Computed values

With PBE, we obtain for Ti Σ7(21-30) grain boundary with Cu a grain-boundary energy γ_GB of 0.458 J/m², a segregation energy E_seg of -0.396 eV per solute, a segregation energy of the most weakly bound solute of -0.396 eV and a GB expansion of 0.391 Å.

With PBE, we obtain for the Σ5(210) grain boundary in palladium with segregated yttrium a grain-boundary energy γ_GB of 0.566 J/m², a grain boundary embrittling potency of -0.457 eV per solute, a segregation energy of the most weakly bound solute of -0.737 eV and a GB expansion of 0.934 Å.

With VASP (PBEsol), we obtain for Pd Σ11(113) with two Zr a grain-boundary energy γ_GB of 0.341 J/m², a grain boundary embrittling potency of -0.225 eV per solute and a GB expansion of 1.10 Å.

Calculations on Al Σ11(113) with H with PBE yield a grain-boundary energy γ_GB of 0.076 J/m², a separation work of 1.60 J/m², a segregation energy of the most weakly bound solute of -0.267 eV and a GB expansion of 0.302 Å.

Calculations on P-decorated Ru Σ7(21-30) boundary (2 solute atoms) with our DFT code (PBE) yield a grain-boundary energy γ_GB of -0.470 J/m², a grain boundary embrittling potency of 1.31 eV per solute and a GB expansion of 0.880 Å.

Calculations on the W Σ5(210) GB with both B and H with PBE yield a grain-boundary energy γ_GB of -1.33 J/m², a grain boundary embrittling potency of -0.179 eV per solute, a segregation energy of the most weakly bound solute of -1.10 eV and a GB expansion of 0.546 Å.

With PBE, we obtain for Cu Σ5(210) with two B a grain-boundary energy γ_GB of -0.579 J/m², a separation work of 2.73 J/m², a segregation energy of the most weakly bound solute of -1.42 eV and a GB expansion of 0.564 Å.

With PBE, we obtain for Ru (10-11) twin with Hf and Ni a grain-boundary energy γ_GB of -0.264 J/m², a separation work of 4.91 J/m², a grain boundary embrittling potency of 0.348 eV per solute and a segregation energy of the most weakly bound solute of -0.613 eV.

Calculations on a Σ3(112) V boundary containing Y solute with our DFT code (PBE) yield a grain-boundary energy γ_GB of 0.130 J/m², a segregation energy E_seg of -0.019 eV per solute, a segregation energy of the most weakly bound solute of -0.019 eV and a GB expansion of 1.11 Å.

Calculations on the Ag Σ5(310) GB with both B and Y with our DFT code (PBE) yield a grain-boundary energy γ_GB of -0.301 J/m², a separation work of 1.65 J/m² and a GB expansion of 1.21 Å.

With PBE, we obtain for the Al Σ5(310) GB with both Cu and Y a grain-boundary energy γ_GB of -0.681 J/m², a separation work of 2.06 J/m², a segregation energy E_seg of -0.919 eV per solute and a segregation energy of the most weakly bound solute of -0.426 eV.

With PBE, we obtain for the Σ5(310) grain boundary in palladium with segregated sulfur a grain-boundary energy γ_GB of -0.025 J/m², a segregation energy E_seg of -1.40 eV per solute, a segregation energy of the most weakly bound solute of -1.40 eV and a GB expansion of 0.755 Å.